Computed values

Si dangling bond (backed by three N) near the interface of SiO2 on Si3N4, at a depth of 2.0 Å in amorphous Si<sub>3</sub>N<sub>4</sub> from interface 1 by r2SCAN (remark: one site in one model; shallow levels aren't counted) -> stable charge with the Fermi level at the VBM of amorphous Si3N4 1 e, stable charge with the Fermi level at the CBM of amorphous Si3N4 -1 e